First-principles data

tetragonal TiSrO3, substitutional vanadium on the Ti site, spin-1 center in the -1 charge state, symmetry close to C1 by DD-PBE0 on HSE06 geometries (remark: some of the distortion may be the host's own) -> total spin population on the O atoms 0.10 electrons, total spin population on the Sr atoms 0.01 electrons, total spin population on the Ti atoms 0.20 electrons, total spin population on the V atoms 1.69 electrons
alpha-quartz SiO2 in P3221, Os on Si's site, charge +2, spin 1, about C2 symmetry by PBEsol on HSE06 geometries (remark: the ground state is unsure) -> total spin population on the O atoms 0.93 electrons, total spin population on the Os atoms 1.03 electrons, total spin population on the Si atoms 0.03 electrons
rutile SnO2, substitutional Re on the Sn site, charge +2, spin 1/2, about D2h symmetry by DD-PBE0 on HSE06 geometries -> total spin population on the O atoms 0.17 electrons, total spin population on the Re atoms 0.77 electrons, total spin population on the Sn atoms 0.06 electrons
wurtzite ZnO in P6_3mc, No. 186, substitutional S on the O site complexed with a Zn-site vacancy, spin-1/2 center with charge +1 and roughly C1 symmetry by PBEsol on HSE06 geometries -> total spin population on the O atoms 0.47 electrons, total spin population on the S atoms 0.40 electrons, total spin population on the Zn atoms 0.12 electrons
rutile TiO2, substitutional W on the Ti site, q = 0, S = 1, approx. Cs point group by HSE06 -> total spin population on the O atoms 0.22 electrons, total spin population on the Ti atoms 1.11 electrons, total spin population on the W atoms 0.67 electrons
monoclinic ZrO2 in P21/c, Sr on Zr's site next to a vacancy of O, charge +1, spin 1/2, on the O site with 3 Zr at a mean 2.09 Å, about C1 symmetry by PBEsol on HSE06 geometries (remark: this charge is never the stable one) -> total spin population on the O atoms 1.02 electrons, total spin population on the Sr atoms 0.01 electrons, total spin population on the Zr atoms -0.03 electrons
C-type Y2O3, substitutional Zn on the Y site, charge state +1, S = 1, Y site with 6 O neighbors at 2.28 Å on average, approximate C2 symmetry by r²SCAN on HSE06 geometries (remark: a lower, rearranged state exists) -> total spin population on the O atoms 2.05 electrons, total spin population on the Y atoms -0.06 electrons, total spin population on the Zn atoms 0.00 electrons